First-principles data

[r²SCAN] Mg2Au4Zn (C2/m): imaginary part of the interband dielectric function at 3 eV = 6.2, imaginary part of the interband dielectric function at 5 eV = 3.4
[r2SCAN+U+rVV10 shifted to the HSE06 gap] Cr3O8 (C2/m): computed blueshift of the absorption onset from the bandgap = 0.01 eV, photon energy at which the direct absorption coefficient reaches 10 μm⁻¹ = 2.62 eV, direct absorption coefficient at 589 nm = 2.4 per μm, photovoltaic efficiency limit of a 0.5 μm film from direct optical transitions = 20.6 %
[r²SCAN] In2LiS3Br (R-3m): bromine 4p band centre (filled states only, valence band top at zero) = -2.78 eV
[r2SCAN+rVV10] MnSbTe (P21/c): main component Vzz of the EFG tensor at Mn = 0.80 ×10²¹ V/m², asymmetry parameter of the electric field gradient at Mn = 0.43, magnitude of the Mn quadrupole coupling constant = 6.37 MHz, frequency of the uppermost Mn NQR line = 1.85 MHz, main component Vzz of the EFG tensor at Sb = 40.8 ×10²¹ V/m², asymmetry parameter of the electric field gradient at Sb = 0.17
[r²SCAN] RuNiMg2Sb2 (Ibam): C44 = 28.6 GPa, C55 = 56.3 GPa, C66 = 24.0 GPa
[r²SCAN] GaRh5Sc2B2 (P4/mbm): σ_abs/V for a small spherical nanoparticle in water at λ = 400–700 nm = 13 μm²/μm³, σ_abs/V for a small spherical nanoparticle in water at λ = 700–1350 nm = 5.1 μm²/μm³
[r²SCAN] Pt2TaGa (P63/mmc): minimum Pt–Ga interatomic distance = 2.56 Å, minimum Pt–Ta interatomic distance = 2.80 Å
[r²SCAN] Ti2Rh5ZnB2 (P4/mbm): magnetization M = 0.00 μB per atom
[r²SCAN] double perovskite TaYbBa2O6: Yb atomic magnetic moment μ(Yb) = 0.94 μ_B
[r²SCAN] PtRhY2 (Pmc2_1): mean atoms-in-molecules (AIM) charge on Y = 1.68 e, mean atoms-in-molecules (AIM) charge on Rh = -1.57 e, mean atoms-in-molecules (AIM) charge on Pt = -1.79 e
[r²SCAN] NiTi3Si3 (C2/m): C46 = 12.2 GPa
[HSE] TaLaCa2N4 (Pmn2_1): computed bandgap energy = 3.20 eV